With DFT (PBE), we obtain for Ru<sub>2</sub>TaTi [Fm-3m] a cell length a of 6.256 Å.
Calculations on a V<sub>C</sub><sup>0</sup> center in Re<sub>2</sub>C [P6<sub>3</sub>/mmc] (24-atom supercell) with DFT (PBEsol) yield a near-Fermi-level density of states (DOS, window half-width ≈ 0.4 eV) of 0.380 states/eV per atom.
With DFT (PBE), we obtain for a BiIn(001) slab [P4/nmm] (film thickness 15.0 Å) an avg. NN distance r<sub>NN</sub> of 3.121 Å, a slab thickness d between the centres of the outermost atoms of 13.76 Å and a minimum interatomic distance of 3.079 Å.
Calculations on a Sb<sub>Se</sub> center (site 2 of 2) in In<sub>4</sub>TeSe<sub>2</sub>S [P3m1] (1 of 8 replaced) with PBE+D3(BJ) yield a substitution energy of 1.85 eV.
Calculations on a V<sub>O</sub><sup>0</sup> center (4-fold site) in Ta<sub>2</sub>AgLiO<sub>6</sub> [R3] (40-atom supercell) with DFT (PBEsol) yield an average outward movement of the atoms coordinating the defect site of -0.158 Å and a maximum atomic displacement in the host lattice of 0.810 Å.
With SevenNet-0+D3(BJ) (machine-learned potential), we obtain for rhombohedral InAlGa2O6 [#146] a compression modulus of 193 GPa.
With DFT (PBEsol), we obtain for a P<sub>N</sub> center (next to 3 Hf and 3 Zr) in TiZrHfN<sub>3</sub> [P3m1] (P doping level: 8.33%) a near-Fermi-level density of states (DOS, window half-width ≈ 0.4 eV) of 0.354 states/eV per atom.
Calculations on Zn substituting for Ga in GaN [Cmc21] (under -1.2% of biaxial strain in the (11-20) plane, 1 in 16) with PBEsol0 (remark: doubtful) yield a net spin magnetisation per cell of 0.250 μ_B and a maximum local spin moment of 0.053 μ_B.
Calculations on a C<sub>N</sub> center (site 2 of 4) in GeSi<sub>2</sub>N<sub>4</sub> [P2<sub>1</sub>/m] (1 of 16 replaced) with DFT (PBEsol) yield a net spin magnetisation per cell of 1 μ_B and a maximum local spin moment of 0.379 μ_B.
Calculations on a Fe<sub>Al</sub> center (site 2 of 2) in Al<sub>3</sub>BN<sub>4</sub> [Cmc2<sub>1</sub>] (1 of 18 replaced) with r2SCAN meta-GGA yield a calculated width of the largest electronic gap close to E<sub>F</sub> of 1.624 eV and a calculated energy separation between the highest filled and lowest empty states of 1.624 eV.
Calculations on a ZnYAsO(100) slab [P4/nmm] (film thickness 7.9 Å) with DFT (PBE) yield an ionization potential (IP) of 3.63 eV.
With DFT (PBEsol), we obtain for a Sb<sub>Sn</sub> center (site 1 of 2) in Sn [P6<sub>3</sub>/mmc] (Sb doping level: 3.12%) a cell length a of 4.631 Å, a lattice parameter c of 15.12 Å, an average distance from the dopant site to its 4 nearest neighbors of 2.893 Å and a volume change per atom of 0.638 %.
Calculations on an O<sub>N</sub> center (site 1 of 5) in AlSc<sub>3</sub>YN<sub>5</sub> [R3m] (1 of 15 replaced) with DFT (PBE) yield a cell length a of 3.191 Å, a lattice parameter c of 39.00 Å, an average distance from the dopant site to its 6 nearest neighbors of 2.339 Å and a volume change per atom of -0.468 %.
Calculations on a two-dimensional (2D) nanosheet of PbO [P4/nmm] (number of layers: 2) with rVV10 yield an ionization potential (IP) of 4.47 eV.
With DFT (PBE), we obtain for Na(i)⁰ in CoNa5SO2 [P4/mmm] (36-atom cell) (remark: doubtful: the moment doesn't fit the electron count, so bands are partly filled on this k-mesh) a net spin magnetisation per cell of 7.588 μ_B and a maximum local spin moment of 1.686 μ_B.
Calculations on a Se<sub>W</sub><sup>0</sup> center (site 4 of 4) in W<sub>4</sub>Se<sub>7</sub>Te [Cm] (24-site supercell, all Δμ = 0 relative to the elemental phases) with PBE+D3(BJ) yield a formation enthalpy of 3.98 eV.
Calculations on the (010) surface of NbAl [Cmmm] (19.3 Å film) with DFT (PBEsol) yield a near-Fermi-level density of states (DOS, window half-width ≈ 0.2 eV) of 0.494 states/eV per atom.
Calculations on a V<sub>N</sub><sup>0</sup> center (site 1 of 2) in NbTi<sub>2</sub>N<sub>3</sub> [Immm] (30-atom supercell) with DFT (PBE) yield a near-Fermi-level density of states (DOS, window half-width ≈ 0.4 eV) of 0.444 states/eV per atom.
Calculations on a V<sub>Al</sub><sup>0</sup> center in AlGaNAs [R3m] (28-site supercell, all Δμ = 0 relative to the elemental phases) with MACE-MPA-0 (machine-learned potential) yield a formation enthalpy of 2.48 eV.
With PET-OMAD-S (machine-learned potential), we obtain for a GeC<sub>5</sub>Si<sub>2</sub>(010) slab [Cm] (film thickness 7.5 Å) a surface energy of 2.33 J/m2.
Calculations on Ga<sub>2</sub>InP<sub>2</sub>As [Imm2] with PW91 yield a formation energy from the elements of -0.33 eV atom⁻¹.
Calculations on Bi<sub>3</sub>MgLi<sub>4</sub> [I4/mmm] with PET-OMat-S (machine-learned potential) (remark: doubtful: the cell and its end members may not have kept one structure) yield an E<sub>mix</sub> (ref. LiBi and LiMg, both P4/mmm) of -50.41 meV/atom.
Calculations on a T′-CuLa<sub>2</sub>O<sub>4</sub>(100) slab [I4/mmm] (film thickness 7.9 Å) with DFT (PBEsol) yield a surface energy of 1.08 J/m2.
Calculations on an InAlSc<sub>4</sub>N<sub>6</sub>(010) slab [Pmmn] (film thickness 14.2 Å) with PET-MAD-S 1.6 (machine-learned potential) yield a surface energy of 2.88 J/m2.
With DFT (PBEsol), we obtain for CuZn<sub>4</sub>Sr [Cmmm] a mass density of 6.607 g/cm3, an avg. NN distance r<sub>NN</sub> of 2.650 Å, a cell length a of 5.477 Å, a b of 9.126 Å, a lattice parameter c of 4.150 Å and an average distance d<sub>avg</sub> from Cu to the 6 nearest atoms of 2.566 Å.
Calculations on a Mo<sub>Ta</sub> center (site 2 of 2) in WTa<sub>3</sub>N<sub>4</sub> [P-6m2] (1 of 12 replaced) with DFT (PBEsol) (remark: doubtful: the cell isn't fully relaxed) yield a near-Fermi-level density of states (DOS, window half-width ≈ 0.4 eV) of 0.325 states/eV per atom.
With DFT (PBE), we obtain for an Al<sub>Sn</sub> center (site 2 of 2) in Sn<sub>2</sub>Zn<sub>3</sub>Ag<sub>3</sub> [Pmm2] (1 of 8 replaced) (remark: doubtful) a near-Fermi-level density of states (DOS, window half-width ≈ 0.4 eV) of 0.289 states/eV per atom.
Calculations on a Ge<sub>2</sub>N<sub>2</sub>O(010) slab [Cmc2<sub>1</sub>] (film thickness 8.7 Å) with DFT (PBE) (remark: doubtful: it includes the strain energy of another functional's geometry) yield a surface energy of 1.43 J/m2.
Measurements on WSi2 (I4/mmm) find a work function of 4.62 eV. Calculations on a hexagonal WSi<sub>2</sub>(0001) slab [P6<sub>2</sub>22] (film thickness 8.8 Å) with HSE06 hybrid DFT yield a work function Φ of 4.35 eV.
With DFT (PBE), we obtain for Cs2Ga2Te3S [P1] a mean atomic volume of 41.5 Å3/atom.
Calculations on ScHO<sub>2</sub> [Cmc2<sub>1</sub>] with vdW-DF-cx yield a mean atomic volume of 10.3 Å3/atom.
Calculations on a Sc<sub>Hf</sub> center in HfCaAs<sub>2</sub> [R-3m] (biaxially strained by -0.5% in the (0001) plane ({111} in cubic notation), substituted fraction 1/7) with DFT (PBE) yield a near-Fermi-level density of states (DOS, window half-width ≈ 0.4 eV) of 0.175 states/eV per atom.